Al$_2$BAs$_3$ in Imm2, under +0.75% shear between [001] and [100] by GGA-PBEsol → E$_{strained}$ − E$_{unstrained}$ 0.220 meV per atom, shear stress τ 0.481 GPa
CsMg4SbBi2 in P4/mmm by r2SCAN meta-GGA → heat of formation -0.55 eV per atom